Computed values

Task: estimate the r²SCAN result for a neutral vacancy on the nitrogen sublattice (site 3 of 4) in trigonal AlGa₃N₄ (aluminum gallium nitride) (space group P3m1, no. 156) (32-atom supercell, elemental reference states).
Answer: energy of formation 4.03 eV

Task: estimate the PET-OMat-S (machine-learned potential) result for a neutral vacancy on the carbon sublattice in tetragonal YB₂C₂ (space group P4/mbm, no. 127) (40-atom supercell, elemental reference states).
Answer: energy of formation 3.34 eV

Q: What does PET-OMat-S+D3(BJ) (machine-learned potential) give for a neutral S vacancy (next to 6 Mg) in Mg3CdS4 (space group Pm-3m) (32-atom cell, from the pure elements)?
A: The energy of formation is 4.97 eV.

Q: What does GGA-PBE give for a neutral C vacancy (site 2 of 2) in 4H-SiC (space group P63mc) (32-atom cell, C-rich)?
A: The energy of formation is 3.94 eV.

Task: estimate the GGA-PBEsol result for a neutral vacancy on the indium sublattice in trigonal InAlN₂ (indium aluminum nitride) (space group P3m1, no. 156) (36-atom supercell, elemental reference states).
Answer: energy of formation 6.10 eV

Task: estimate the SevenNet-l3i5 (machine-learned potential) result for a neutral copper antisite on the scandium site in 2H-ScCuO₂ (space group P6₃/mmc, no. 194) (32-atom supercell, elemental reference states).
Answer: energy of formation 7.75 eV

Task: estimate the GGA-PBE result for a neutral vacancy on the silicon sublattice (6-fold site) in orthorhombic GeSi₂N₄ (space group Imma, no. 74) (28-atom supercell, elemental reference states) (remark: doubtful: it includes the strain energy of another functional's geometry).
Answer: energy of formation 8.57 eV

Q: What does optB88-vdW give for a neutral vacancy on the tungsten sublattice (site 3 of 3) in hexagonal W₂S₃Se (space group P6̄m2, no. 187) (36-atom supercell, elemental reference states) (remark: doubtful: it includes the strain energy of another functional's geometry)?
A: The energy of formation is 5.75 eV.